Simulation summary

At the r²SCAN level, a ruthenium-on-osmium substitution (RuOs) in Os-Al compound OsAl [Pm3̄m] (rich limits set by the pure elements or spontaneous vacancies, ignoring other compounds) (remark: not checked against measurements) shows a heat of solution of bulk ruthenium at the Os-rich limit of -0.53 eV and a heat of solution of bulk ruthenium at the Al-rich limit of -1.41 eV.

At the HSE06 on r²SCAN geometries level, Rh_i in amorphous La₂Si₂O₇ (charge 0, mean over cells' lowest sites) (remark: not checked against measurements; a learned potential made the glass) shows an insertion energy relative to an isolated Rh atom of -2.28 eV.

At the RPBE on r²SCAN geometries level, Os on Mo's site in MoSi2 [I4/mmm] (remark: not checked against measurements; may not be converged with the cell's size) shows a solution energy of Os relative to bulk Os and bulk Mo of 0.85 eV.

At the r²SCAN level, Ar trapped at a vacancy of Ir in Ir-Al compound IrAl [Pm3̄m] (Ar next to 8 Al and 6 Ir, including the vacancy's formation, Ar taken from Ar gas, removed Ir referred to the pure element) (remark: not checked against measurements; the real crystal is probably full of vacancies, unlike this ideal one) shows a heat of solution without zero-point correction of 8.79 eV and a dissolution energy including zero-point vibrational energy of 8.83 eV.